formula & system & theory & remark & result \\
\hline
amorphous InGaZnO4 (cooled at 3 K/ps) & metal with a share of the trapped electrons at an O vacancy (charge 0) & HSE06 ΔSCF on r2SCAN geometries & not checked against measurements; a learned potential made the glass; some sites may ionize in a larger cell; some sites include a lasting rearrangement of the glass & mean In 3d core-level binding-energy shift over the 9 sites bonded to 5 O (relative to the In mean in the defect-free film) -0.43 eV \\
OH/H2O (3:1) on AlN(0001), one ligand per top Al atom & recoil ejection of Al(OH) from the surface, kick along the outward normal to the group Al(OH) as a whole, which has 3 Al-N bonds to the surface and whose Al lies 2.28 Å below the highest atom, 1.00 nm² cell at 0 K, one trajectory after a recoil of 12.62 eV & r2SCAN molecular dynamics & may be off, as the trajectory didn't conserve energy well & net spin moment inside the atomic spheres of the Al(OH) at 120.03 fs 0.00 μB; net spin moment inside the atomic spheres of the Al(OH) at 150.03 fs 0.00 μB; net spin moment inside the atomic spheres of the Al(OH) at 181.53 fs 0.00 μB \\
t-phase Hf0.5Zr0.5O2 (space group P42/nmc) with 6.25 cation% La and 3.12 cation% W & stress-free, one quasi-random Zr15Hf14La2WO64 cell & DFT-HSE06 & not checked against measurements; the tetragonal cell is distorted, and is tetragonal only on average & min(a_pc, b_pc, c_pc) 5.113 angstrom; pseudocubic lattice parameter b_pc, with a_pc ≤ b_pc ≤ c_pc 5.133 angstrom; pseudocubic long-axis length 5.221 angstrom \\
TiO2 (anatase, 16 f.u.) with Ti partially replaced by 1 Ga and 1 V & lowest arrangement found, stress-free, space group P1, the ideal anatase cell's axes a ≤ b & DFT-PBEsol & not checked against measurements; includes local shifts around the defects & average Ti polar off-centering along a 0.006 angstrom; average b-axis polar displacement of titanium atoms 0.005 angstrom; mean polar off-centring of titanium along the c axis 0.000 angstrom \\
homogeneous gas reaction in which RhH2F4 and BH3 swap ligands to yield RhH3F3 and BH2F & - & ωB97X-D3(BJ) & a species has a lower, rearranged form; a species is a high-lying quartet, not what would really form & r(Rh–F) of the reacting bond in the first reactant 1.81 angstrom; Rh-F Mayer BO (reacting bond, reactant 1) 0.91; Hirshfeld stockholder charge of the first reactant's rhodium atom 0.77 e \\
α-cristobalite SiO2(101) with 4.9 single silanols per nm² & band of the Si-O stretch of OH bonded to Si (2 modes per cell) at the reacting site before the step Hf-O-H* + GaMe3 → Hf-O-GaMe2* + CH4 (earlier: HfCl4 binds at O-H and loses Cl as HCl, then H2O replaces the grafted group's Cl with OH, releasing HCl (three times)), 1.6 nm² cell & DFT-PBEsol & not checked against measurements; rough, from few k-points & in-plane IR intensity per cell (x + y) 180 km/mol \\
(CH3)2NNH2(ads) → CH3N(CH2)NH2(ads) + H(ads) on Mo(110) at a F precoverage of 10.7 nm⁻² & 1.12 nm² cell & harmonic transition-state theory on r2SCAN+rVV10//rev-vdW-DF2 & the same calculation in rev-vdW-DF2 missed its lab check on clean surfaces' barriers; the layer has a lower arrangement that the search missed; the barrier may be too high, as the path starts above the reactants' lowest state; the layer rearranges into a higher form than its reference, and a lower one may exist; any barrier to entering the layer is left out; may be too fast, as any rise to the separated fragments isn't counted & log₁₀ of the reaction probability per gas-surface collision at 300 °C, without blocking by the layer 0.0 \\
5-coordinate surface site on α-AlF3(01-12) & ligand transfer F* + B(CH3)3 → CH3* + BF(CH3)2, which hands CH3 to a top Al atom (originally bonded to 5 F), 1.92 nm² cell & HSE06-D3(BJ)//r2SCAN+rVV10 & not checked against measurements & adsorption energy before reaction (negative if bound) -0.63 eV; energy change of reaction, separated reactants to products after desorption 1.21 eV; reaction energy from the separated reactants to the adsorbed products, before desorption -0.04 eV; reaction energy of the product desorption step 1.25 eV \\
lone Co adatom on stepped Au(111) at the B step (triangular microfacet) & - & transition-state theory on RPBE with r2SCAN+rVV10's prefactor & the same calculation in r2SCAN+rVV10 missed its lab check on barriers; the prefactor is assumed, and may be tenfold off; only a scale, as the barrier is under 3 kT & exchange-mediated step-descent rate per path, 25 °C 1.8e+11 s⁻¹; exchange-mediated step-descent rate per path, 100 °C 2.8e+11 s⁻¹; exchange-mediated step-descent rate per path, 250 °C 4.6e+11 s⁻¹; exchange-mediated step-descent rate per path, 400 °C 6.2e+11 s⁻¹ \\
[VF5(H2O)](aq) + e⁻ ⇌ [VF5(H2O)]⁻(aq) & - & LC-ωPBE-D3(BJ)/SMD//B3LYP-D4 with no outer waters and a literature proton hydration energy & the same calculation in ωB97M-V/SMD missed its lab check; the method's mean absolute error on like measurements is 0.44 V & standard reduction potential vs. SHE 2.43 V \\
wurtzite gallium nitride & Ga_i–B_Ga, in its lowest form at each charge & DFT-HSE06 & not checked against measurements & ΔE^f (q = 0, hydrostatic, ΔV/V_0 = -1.5%) 296 meV; ΔE^f (q = 0, hydrostatic, ΔV/V_0 = +1.5%) -290 meV; strain-induced shift in formation energy under -2% in-plane biaxial strain on (001), charge state q = 0 548 meV; formation energy at -1% strain under [100] uniaxial stress relative to the unstrained crystal, charge state 0, energetically most favourable orientation 56 meV; formation energy at +1% strain under [100] uniaxial stress relative to the unstrained crystal, charge state 0, energetically most favourable orientation -119 meV \\
one H atom on free-standing monolayer h-BN with a single B vacancy & at the transition state for passing through & r2SCAN+rVV10 & the top is no saddle, but the path's highest minimum & M_tot (spin) 0.00 μB; largest antiparallel local magnetic moment (magnitude, within the PAW sphere) 0.60 μB; m_max in the PAW sphere 0.60 μB \\